Task: estimate the GGA-PBE result for a Ga atom occupying a B lattice site in tetragonal Mo₃B₂ (P4/mbm) (1 out of 12).
Answer: density of states N(E) averaged over approximately EF ± 0.4 eV 0.553 states/eV per atom

Task: estimate the DFT-LDA result for tetragonal Hf₂CN (P4/mmm).
Answer: density of states N(E) averaged over approximately EF ± 0.4 eV 0.218 states/eV per atom